Crystal  Symmetry  Case  Functional  Unit-cell parameter a [Å]  b lattice parameter [Å]  Cell parameter along the c axis [Å]  Volumetric mass density [g/cc]  Average distance from each atom to its closest neighbor [Å]  Shortest Ge–neighbor distance in the first coordination shell [Å]
Ge$_2$Si  #44  -1.5% [001] uniaxial strain  DFT-PBEsol  3.966  11.89  5.494  4.444  2.400  2.392